Simulation summary

compound & space group & case & theory & remark & result \\
\hline
Y$_4$SnC$_2$Bi(11$\bar{2}$0) slab & P$\bar{6}$m2 & slab thickness = 3.6 Å & r2SCAN meta-GGA & doubtful & near-Fermi-level density of states (DOS, window half-width ≈ 0.2 eV) 0.087 states/eV per atom \\
Ca2Pd6Sb3 & P-62m & (10-10) surface, 6.6 Å film & r2SCAN meta-GGA & - & near-Fermi-level density of states (DOS, window half-width ≈ 0.2 eV) 0.674 states/eV per atom \\
Co$_2$Ir$_3$W & - & (110) surface slab, thickness: approx. 8 Å, indexing: ordered cell, substitution: Cu for outermost Co & r2SCAN meta-GGA & - & near-Fermi-level density of states (DOS, window half-width ≈ 0.2 eV) 0.942 states/eV per atom; spin polarisation of the electronic states near the Fermi level -21.40 %; largest single-site spin moment (m$_{max}$) 1.768 Bohr magnetons \\
Ga$_2$AgSc$_2$(100) slab & P4/mbm & slab thickness = 13.4 Å & r2SCAN+D3(BJ)-ATM & - & near-Fermi-level density of states (DOS, window half-width ≈ 0.2 eV) 0.772 states/eV per atom \\
FeGdC$_2$(010) slab & Amm2 & slab thickness = 13.5 Å & r2SCAN meta-GGA & - & near-Fermi-level density of states (DOS, window half-width ≈ 0.2 eV) 0.408 states/eV per atom; spin polarisation of the electronic states near the Fermi level -9.93 %; largest single-site spin moment (m$_{max}$) 7.008 Bohr magnetons \\
CoAuIn & P3m1 & (11-20) surface, 6.7 Å film & HSE06 hybrid DFT & - & near-Fermi-level density of states (DOS, window half-width ≈ 0.2 eV) 0.271 states/eV per atom; spin polarisation of the electronic states near the Fermi level -3.62 %; largest single-site spin moment (m$_{max}$) 1.989 Bohr magnetons \\
GaZnMg(11$\bar{2}$0) slab & P$\bar{6}$m2 & slab thickness = 8.7 Å & HSEsol & doubtful & near-Fermi-level density of states (DOS, window half-width ≈ 0.2 eV) 0.391 states/eV per atom \\
Cu$_3$Ni$_2$Y$_2$ & C2/m & - & rev-vdW-DF2 & - & near-Fermi-level density of states (DOS, window half-width ≈ 0.2 eV) 0.576 states/eV per atom \\
Hf$_5$N$_4$(10$\bar{1}$1) slab & R$\bar{3}$m & slab thickness = 11.0 Å & r2SCAN meta-GGA & doubtful: the cells may differ in a second way, such as a distortion that only some of them made, so their differences needn't come from the stated change & near-Fermi-level density of states (DOS, window half-width ≈ 0.2 eV) 0.409 states/eV per atom \\
La3Bi2Se & P-3m1 & (10-10) surface, 15.7 Å film & r2SCAN meta-GGA & - & near-Fermi-level density of states (DOS, window half-width ≈ 0.2 eV) 0.448 states/eV per atom \\
Mo$_4$W$_5$Nb(110) slab & P4/mmm & slab thickness = 6.7 Å & HISS & - & near-Fermi-level density of states (DOS, window half-width ≈ 0.2 eV) 0.699 states/eV per atom \\
Al$_4$AgNi$_3$(110) slab & P4/mmm & slab thickness = 4.1 Å & DFT-LDA & doubtful & near-Fermi-level density of states (DOS, window half-width ≈ 0.2 eV) 0.483 states/eV per atom \\